Simulation summary

PBEsol run on Mg_3/θ-TaN(0001) with 1 ML NH occupying the next N sites, most stable three-dimensional or standing geometry (remark: an idealized termination) finished: shortest Mg-Mg distance in the cluster = 3.14 Å, nearest-neighbor distance to a surface N atom = 2.07 Å, Bader net charge on the supported cluster (positive = electron-deficient) = 2.27 e, net Hirshfeld spin moment of the cluster = 0.0 Bohr magnetons, E_adh, frozen free-cluster reference (positive = bound) = 3.86 eV
r2SCAN+rVV10 run on cluster of 2 Mg atoms on Ru(0001) precovered with 0.25 ML of O at hcp sites in a (2×2) pattern, lowest-energy structure lying parallel to the surface (remark: the slab's magnetism may be an artefact) finished: shortest Mg-Mg distance in the cluster = 2.92 Å, nearest-neighbor distance to a surface O atom = 1.97 Å, Bader net charge on the supported cluster (positive = electron-deficient) = 2.64 e, net Hirshfeld spin moment of the cluster = 0.0 Bohr magnetons, E_adh, frozen free-cluster reference (positive = bound) = 5.17 eV